First-principles data

single Ni adatom on a free-standing pristine 1T-PtS$_2$ monolayer, at the transition state for passing through | r2SCAN+rVV10 | deformation energy of the sheet: 4.72 eV
Cl-covered Si(001)-2×1, reaction SiCl2(g) + Cl* → SiCl3* (insertion in a surface bond) at a surface Ge atom next to Ge, 2.36 nm² cell | transition-state theory on rev-vdW-DF2//r2SCAN+rVV10 (remark: not checked against measurements) | log10 of the rate constant of crossing the barrier in s⁻¹ (from the adsorbed state, 800 °C): 10.7
amorphous In$_2$O$_3$, O atom (bonded to 4 In; to 3 In without the defect; 2.50 Å from the defect) at interstitial H (charge -1; as H on metal; nearest metals In at 1.8 Å, In at 2.0 Å, In at 2.8 Å, In at 3.2 Å and In at 3.3 Å) | LAK on r2SCAN geometries (remark: such values missed their lab check; a learned potential made the glass; usually not the lowest form at this charge) | quadrupole coupling C_Q of ¹⁷O: 3.61 MHz
InTaSe2 (space group P-6m2) | DFT (r2SCAN) (remark: the lattice has imaginary phonons at 295 K in one or more functionals) | lattice constant a: 3.433 Å | lattice constant c: 9.359 Å
ZrHfO$_4$ (space group Pc), $\mathrm{H_{i}}$–$\mathrm{Mg_{Hf}}$, an ordered alloy, in its lowest form at each charge | hybrid DFT (HSE06) (remark: the pair may not be bound; not checked against measurements) | change in formation energy at a hydrostatic volume change of -1.5% (charge -3, Fermi level at the valence band top): 129 meV | change in formation energy at a hydrostatic volume change of +1.5% (charge -3, Fermi level at the valence band top): -122 meV | change in formation energy at -2% biaxial strain in the (001) plane (charge -3, Fermi level at the valence band top): 19 meV | change in formation energy at +2% biaxial strain in the (001) plane (charge -3, Fermi level at the valence band top): -108 meV | change in formation energy at -1% strain under uniaxial stress along [100] (charge -3, Fermi level at the valence band top): -71 meV | change in formation energy at +1% strain under uniaxial stress along [100] (charge -3, Fermi level at the valence band top): 56 meV
(2×1)-reconstructed Si(100) surface with each dimer atom capped by a single Cl, etch step Cl2(g) → Cl (on the site's neighbour Si) + Cl (on the site's own Si), with the surface's Si-Si parted (the first reaction of Cl2 near the Si-O back bond of (*O)(*Si)(*SiCl)SiCl; O inserted in one of its back bonds), 1.18 nm² cell | transition-state theory on HSE06-D3(BJ)//r2SCAN+rVV10 with a ωB97M-V cluster correction (remark: r2SCAN+rVV10 missed its lab check on barriers; another bond may react more easily) | log10 of the rate of crossing the barrier in s⁻¹ (from the gas at 1 Torr, per free site, 25 °C): -12.1 | log10 of the rate of crossing the barrier in s⁻¹ (from the gas at 1 Torr, per free site, 250 °C): -5.8 | log10 of the rate of crossing the barrier in s⁻¹ (from the gas at 1 Torr, per free site, 600 °C): -2.4 | log10 of the rate constant of crossing the barrier in s⁻¹ (from the adsorbed state, 25 °C): -5.0 | log10 of the rate constant of crossing the barrier in s⁻¹ (from the adsorbed state, 250 °C): 2.2
SiO2 on the polar faces of 4H-SiC, C atom (bonded to 1 C at 1.73 Å and 4 Si at 1.88 to 1.92 Å; 2.7 Å from the defect's centre; 1.4 Å into the 4H-SiC from the interface at the Si face (0001) of 4H-SiC) at interstitial H (charge +1; 0.6 Å into the amorphous SiO2 from the interface at the Si face (0001) of 4H-SiC) in a stack | PBEsol ΔSCF on HSE06 geometries (remark: atoms' shifts narrowly missed their lab check; one small model of the interface) | core-level C 1s binding-energy shift (relative to the mean line inside the 4H-SiC without the defect): 1.47 eV | initial-state part of the C 1s shift (relative to the mean line inside the 4H-SiC without the defect): 1.47 eV | final-state (screening) part of the C 1s shift (relative to the mean line inside the 4H-SiC without the defect): 0.00 eV
polar Pca2₁ phase of Hf$_{0.5}$Zr$_{0.5}$O$_2$ with 6.25 cat.% C, stress-free, one quasi-random Hf15Zr15C2O64 cell, uniform polarization reversal with oxygen crossing the cation planes, through Pbcm | r2SCAN+rVV10 | mean travel of the anions relative to the cations: 0.744 Å | effective charge of an anion over its travel: -2.02 e
the reaction SiClOC(CH3)(CHC(CH3)(O))* → acac* + SiCl* on Si-terminated IrSi(011) (axes b < a < c), acac: acetylacetonate | harmonic transition-state theory on rev-vdW-DF2 (remark: this method missed its lab check on barriers) | log10 of the forward rate constant in s⁻¹ (200 °C): 1.4 | log10 of the forward rate constant in s⁻¹ (300 °C): 3.7 | log10 of the forward rate constant in s⁻¹ (400 °C): 5.4 | log10 of the backward rate constant in s⁻¹ (300 °C, per site at unit coverages): 10.5
atomic C adsorbed on Si-terminated CoSi2(111) precovered with 16.1 Si per nm², 1.12 nm² cell | rev-vdW-DF2 (remark: this method missed its lab check on clean surfaces; the surface itself rearranges) | formation energy (against CH4(g) and H2(g)): 2.77 eV | change in adsorption energy from the clean surface (positive if weaker): -0.06 eV
F in place of one Zr atom 4.6 Å below the Si-terminated ZrSi2(021) surface, axes c < a < b, F relaxes off the site | r2SCAN+rVV10 on rescaled rev-vdW-DF2 geometries (remark: the same calculation in rev-vdW-DF2 missed its lab check on pure metals) | substitution energy (F taken from gaseous HF minus ½ H2, Zr returned to solid Zr): 4.82 eV
F/Ru(0001) with 4.0 F atoms nm⁻² adsorbed on the originally clean surface, 0.76 nm² cell | r2SCAN+rVV10 (remark: from a provisional projection) | mean ICOHP of the intact back bonds to Ru before the modification (surface Ru bonded to 1 F of the added atoms): -1.57 eV | mean ICOHP of the intact back bonds to Ru after the modification (surface Ru bonded to 1 F of the added atoms): -1.50 eV
AlCl(NSi₂H₆)⁻ formation by electron attachment to gas-phase AlCl₂(NSi₂H₆) with loss of a neutral chlorine atom | r2SCAN-D4//ωB97X-D3(BJ) (remark: not checked against measurements) | thermochemical threshold energy at 0 K: 2.93 eV
gaseous ZnEt(OiPr)⁻, doublet, anion of: ethyl(isopropoxo)zinc | ωB97X-D3(BJ) (remark: the ion is at best metastable) | Hirshfeld charge on the Zn atom: 0.02 e | Hirshfeld charge on the ethyl ligand: -0.42 e | Hirshfeld charge on the isopropoxo ligand: -0.60 e | Hirshfeld spin population on the Zn atom: 0.72 | Hirshfeld spin population on the ethyl ligand: 0.15 | Hirshfeld spin population on the isopropoxo ligand: 0.13
non-crystalline Al$_2$O$_3$ with 7.2 surface OH groups per square nanometer, inhibitor layer of 1,2,4-triazole (bound by triazole + OH* → C2H2N3* + H2O), 1.11 nm² cell | optB88-vdW//r2SCAN+rVV10 (remark: r2SCAN+rVV10 missed its lab check on layers' densities and losses; another form might fill its gaps; one patch of a glass that a learned potential made; sensitive to the site; some protons have moved; the slab has a lower form) | saturation coverage (until sites run out or further molecules gain over 0.6 eV less than the first): 2.7 molecules per nm²
monoclinic HfO$_2$, $\mathrm{Hg_{Hf}}$ center, net spin 0 μB at charge 0 and 1 μB at charge -1 | hybrid DFT (HSE06) (remark: a lower electronic state was found; the carrier changes its orbital on the way; one vibration describes it poorly; from an extrapolated curve; such barriers missed their lab check, and real ones can be far lower) | classical capture barrier from the configuration-coordinate curves (electron capture at charge 0): 0.00 eV
splitting of Al(C$_2$H$_5$)$_3$F* into Al(C$_2$H$_5$)$_2$F* and C$_2$H$_5$* on the RuAl(100) surface with aluminum as the outermost layer | rev-vdW-DF2 (remark: this method missed its lab check; no saddle, as the path falls straight to the products; the top lies below the separated reactants or products) | energy of the proposed path's top above the adsorbed reactant: -0.08 eV
monoclinic P21/c phase of HfO$_2$ with 1.56% uncompensated vacancies on the O sublattice, stress-free, Hf32O63 cell | DFT-LDA (remark: not checked against measurements) | mean static permittivity (at fixed strain): 17.6 | mean optical permittivity: 5.17 | lowest principal static permittivity (at fixed strain): 14.2 | middle principal static permittivity (at fixed strain): 18.2 | highest principal static permittivity (at fixed strain): 20.3
Ru$_2$Si (space group Pnma), isolated [010] wire in vacuum, 0.45 nm in diameter,, 5 atoms per repeat, as Ru3Si2 | PBEsol on rescaled r2SCAN geometries | density of states at the Fermi level: 0.646 states/(eV atom)
reaction CHCHCHCHCCH* → CHCHCH* + CHCCH* on Si-terminated PtSi(011) (axes b < a < c) | r2SCAN+rVV10//rev-vdW-DF2 (remark: not checked against measurements) | reaction energy (each species adsorbed separately): -0.02 eV
Al$_7$InN$_8$ (space group Cm), $\mathrm{Cr_{In}}$ center, an ordered alloy, with the pure elements as reservoirs | r2SCAN with HSE06 band edges (remark: not checked against measurements) | formation energy with Fermi level in mid gap: -1.10 eV | most stable charge with Fermi level in mid gap: 1 e
atomic iodine adsorbed as a layer on Hf/N-terminated HfN(100), 1.03 nm² cell | rev-vdW-DF2 (remark: not checked against measurements; the program warned about an electronic state) | mean formation energy per adsorbate (1.0 per nm², against I2(g)): -2.60 eV | mean formation energy per adsorbate (1.9 per nm², against I2(g)): -2.53 eV | mean formation energy per adsorbate (2.9 per nm², against I2(g)): -2.46 eV | mean formation energy per adsorbate (3.9 per nm², against I2(g)): -2.42 eV | mean formation energy per adsorbate (4.9 per nm², against I2(g)): -2.40 eV | mean formation energy per adsorbate (5.8 per nm², against I2(g)): -2.24 eV
La-doped wurtzite Al$_{0.67}$Sc$_{0.33}$N with La on 16.7% of cation sites, (0001) film at 0% biaxial strain, one quasi-random Al24Sc16La8N48 cell, uniform polarization reversal through the layered hexagonal structure | DFT-LDA (remark: not checked against measurements) | switching barrier: 215.9 meV per formula unit | energy of the reversed state relative to the start, with the dopants left in place: 2.7 meV per formula unit | spontaneous polarization (half the charge switched along c): 94.5 μC/cm²
a-Zr$_2$Al$_2$O$_7$, one He atom, at one cell's bottleneck, in a ring of 2 Al, 2 Zr and 4 O atoms, centred 1.59 Å from the nearest atom of the undisturbed glass, closest contact He to Al 1.74 Å | transition-state theory on r2SCAN+rVV10 (remark: not checked against measurements; a learned potential made the glass; bonds of the glass change; uncertain by an order of magnitude or more; a real film may be far more permeable) | log10 of the permeability in mol/(m s Pa) (that cell's, dilute gas, 25 °C): -48.8 | log10 of the permeability in mol/(m s Pa) (that cell's, dilute gas, 200 °C): -35.8 | log10 of the permeability in mol/(m s Pa) (that cell's, dilute gas, 400 °C): -29.2
fragmentation pathway [GeH$_2$Br]⁺ → GeH$_2$ + [Br]⁺ (gas phase) | ωB97M-V//ωB97X-D3(BJ) (remark: not checked against measurements) | dissociation energy at 0 K: 6.20 eV
shorted capacitor of polar (Pca21) Hf0.5Zr0.5O2 (001) on W(110) and under Mo(110), 8 cation planes thick, ordered alloy, bcc W and bcc Mo strained to fit the film, abrupt single-domain model, polarization counted from cubic fluorite, polarized away from the top interface, planes counted from the interface that the polarization points away from | r2SCAN+rVV10 (remark: not checked against measurements) | out-of-plane polar cation-anion offset in cation plane 2: 0.29 Å | out-of-plane polar cation-anion offset in cation plane 3: 0.30 Å | out-of-plane polar cation-anion offset in cation plane 4: 0.30 Å | out-of-plane polar cation-anion offset in cation plane 5: 0.31 Å | out-of-plane polar cation-anion offset in cation plane 6: 0.31 Å | out-of-plane polar cation-anion offset in cation plane 7: 0.31 Å
outward diffusion of B at the Rh(111) surface, 1.8 B atoms/nm², from its most stable site up to 2.15 Å deep to that on the surface | RPBE + harmonic transition-state theory on rescaled rev-vdW-DF2 geometries and vibrations (remark: not checked against measurements) | log10 of the rate constant in s⁻¹ (200 °C): -2.6 | log10 of the rate constant in s⁻¹ (300 °C): 0.2 | log10 of the rate constant in s⁻¹ (400 °C): 2.1
rhombohedral-stacked MoS$_2$ bilayer in the AbA BcB configuration, under a vertical pressure of 8 GPa, sites lettered from the bottom, anions in capitals | rev-vdW-DF2 (remark: not checked against measurements) | valence band maximum relative to the vacuum above: -5.286 eV | conduction band minimum relative to the vacuum above: -4.632 eV
gas-phase dissociative ionization e⁻ + PtMe2(cod) → PtMe2⁺ + cod + 2 e⁻, cod: 1,5-cyclooctadiene | PBE0-D3(BJ)//ωB97X-D3(BJ) (remark: not checked against measurements) | thermochemical threshold energy at 0 K: 10.89 eV
a-InGaZnO$_4$ (low density, 5.53 g/cc), Ga atom (bonded to 4 O; 3.67 Å from the defect) at an O vacancy (charge 0; the missing O was bonded to 1 In, 2 Ga and 1 Zn; nearest metals Zn at 1.5 Å, Ga at 1.7 Å, Ga at 2.3 Å, In at 2.4 Å and Ga at 3.7 Å) | DFT (r2SCAN) (remark: not checked against measurements; a learned potential made the glass; with the core hole its sign may differ) | initial-state Ga 1s binding-energy shift (relative to its element's mean in the defect-free film): -0.02 eV | initial-state Ga 1s binding-energy shift (relative to the same atom without the defect): 0.03 eV
H interstitial near the Al$_2$O$_3$/Al$_{0.25}$Ga$_{0.75}$N(0001) interface, 5.0 Å into the Al0.25Ga0.75N from interface 2, the N face, (000-1), of Al0.25Ga0.75N against Al2O3, bonded to 1 Ga + 1 N at charge +1, bonded to 1 Al + 2 Ga at charge -1, Fermi level at the VBM of Al0.25Ga0.75N, against H2 molecules | hybrid DFT (HSE06) (remark: one site in one model; not checked against measurements) | formation energy (charge +1): -0.78 eV | formation energy (charge 0): 2.97 eV | formation energy (charge -1): 5.02 eV
amorphous In-Ga-Zn oxide (In:Ga:Zn = 1:3:6), O vacancy holding one H (charge 0; as H on metal; the missing O was bonded to 1 Ga and 3 Zn; nearest metals Ga at 1.8 Å, Zn at 2.0 Å, Zn at 2.0 Å, Zn at 2.6 Å and In at 3.3 Å) | HSE06 on r2SCAN geometries (remark: not checked against measurements; a learned potential made the glass; this form is never the stable one in HSE06) | standard deviation of the whole ESR pattern from In, Ga and H hyperfine splittings: 89.9 mT | standard deviation of the whole ESR pattern from In, Ga and H hyperfine splittings (without the nucleus that adds most): 5.2 mT | participation ratio of the spin (as a share of a cell of about 150 atoms): 0.038